- CsCl-type NiMn, (110) facet, 8.1 Å slab: PBEsol surface energy 2.05 J/m²
- Ni2SiGe (Pmc21), (010) surface, 17.0 Å film: PBEsol surface energy 2.26 J/m²
- Li2AgPd (Fm-3m), (110) facet, 8.4 Å slab: vdW-DF-cx (remark: doubtful: it includes the strain energy of another functional's geometry) surface energy 0.96 J/m²
- ordered Zr0.5Ti0.5C (Pmmn), (010) facet, 9.6 Å slab: PET-OMAD-S (machine-learned potential) surface energy 2.90 J/m²
- SnPbSTe (R3m), (11-20) facet, 6.6 Å slab: r²SCAN surface energy 0.37 J/m²
- PdTeSe (P2_1/c), (010) facet, 12.8 Å slab: PBE surface energy 0.30 J/m²
- ZrTi2N3 (P-3m1), (10-10) surface, 8.0 Å film: r²SCAN surface energy 2.70 J/m²
- FeCoB2 (Pmn21), (100) surface, 7.5 Å film: PBE surface energy 2.99 J/m²
- Mg2AgCuAs2 (P-4m2), (001) surface, 19.9 Å film: vdW-DF2 (remark: doubtful: it includes the strain energy of another functional's geometry) surface energy 0.41 J/m²
- InI (Cmcm), (001) surface, 7.0 Å film: PET-OMat-S (machine-learned potential) surface energy 0.12 J/m²
- Ga3PSb2 (Imm2), (010) facet, 6.3 Å slab: PBEsol (remark: doubtful: it includes the strain energy of another functional's geometry) surface energy 0.64 J/m²
- FeB-type YPt (Pnma), (010) facet, 4.5 Å slab: PBEsol surface energy 1.48 J/m²